Calculated properties

Compound, Space group, System, Functional, Remark, Result
TiSi2, Fddd, "Ge_Si, rich limits from the elemental reference phases or the onset of spontaneous vacancy formation, neglecting secondary compound phases", r2SCAN, not checked against measurements, "solution energy (Ti-rich, Ge from bulk Ge) -0.48 eV; solution energy (Si-rich, Ge from bulk Ge) 0.32 eV"
amorphous phosphosilicate with a 1:8 phosphorus-to-silicon atom ratio (represented by Si32P4O74), -, "one Cl2 molecule, lowest-energy site in one cell, centered 2.92 Å from the nearest atom of the pristine glass, shortest contact Cl–O 2.89 Å", PBE0-D3(BJ) on r²SCAN+rVV10 geometries, not checked against measurements; the glass is a bond-switching model, "solution energy (from the free gas, negative if bound) -0.38 eV"